Simulation summary

sodium orthonitrate (Na3NO4) (R3c), ion: Na, by: vacancy, directions: 1 by PBEsol (on a learned potential's structures, which DFT didn't relax again where its forces were small, with any size correction from that potential's own relaxations) => Na vacancy migration barrier 0.01 eV
Na3InCl6 (P-31c) by r2SCAN+rVV10 (on a learned potential's structures, which DFT didn't relax again where its forces were small, with any size correction from that potential's own relaxations) => Na vacancy migration barrier 0.50 eV